Calculations on GaBP2 [P-4m2] (in the InBP2 lattice) with DFT-HSE06 yield a theoretical E_gap of 0.93 eV.
Calculations on Al2NP [P3m1] (-2.25% biaxial strain in the (10-10) plane, other dimensions held) with optB86b-vdW yield a theoretical E_gap of 0.00 eV.
With DFT-PBE, we obtain for AgCrTe2 [R3m] (+1% equibiaxial strain in (0001)) a maximum local spin moment of 3.065 μ_B, a strain energy per atom of 1.003 meV/atom and a mean in-plane stress (negative in compression) of 0.576 GPa.
With DFT-PBE, we obtain for TaMo2 [P-3m1] (remark: without LO-TO splitting) a highest phonon wavenumber at q = 0 (without LO–TO splitting) of 223 cm-1.
Calculations on Na6MnSi3P [P63mc] with DFT-PBE yield a ΔEf of 0.09 eV atom⁻¹.
Calculations on ZrTiSiGe [Pmm2] with PET-OMat-S (machine-learned potential) yield a ΔEf of -0.52 eV atom⁻¹.
Calculations on InGaAl2N4 [I-42m] (shear strain of +6.75% between the [100] and [001] directions) with HSE06@PBE yield a theoretical E_gap of 2.79 eV.
Calculations on Fe2Co3Ni3 [P-4m2] (-3% equibiaxial strain in (001)) with DFT-PBE yield a unit-cell edge length a of 3.452 Å, a c-axis length of 7.242 Å, a ρ_calc of 8.938 g/cc, a nearest-neighbor distance averaged over all atoms of 2.441 Å, a minimum distance from Ni to its nearest neighbors of 2.441 Å and a largest Ni–ligand distance in the first coordination shell of 2.508 Å.
Calculations on Ge2SiN4 [Imma] with DFT-PBEsol yield an electron band mass of 0.39 m_e.
Calculations on Sr2Hg4TlIn [R-3m] (-3.6% uniaxial strain along [0001]) with DFT-PBE yield a DOS near EF (about ±0.2 eV) of 0.450 states/eV per atom, a strain energy per atom of 3.930 meV/atom and a uniaxial stress (+ tensile, − compressive) of -1.475 GPa.
Calculations on Sn3SeTe2 [P-3m1] (at 8 GPa) with DFT-r2SCAN yield a volume of 26.8 Å³ per atom.
Calculations on hcp rhenium (+2% equibiaxial strain in (11-20)) with DFT-PBE yield a DOS near EF (about ±0.2 eV) of 0.825 states/eV per atom, a strain energy per atom of 24.30 meV/atom and a mean in-plane stress (negative in compression) of 12.75 GPa.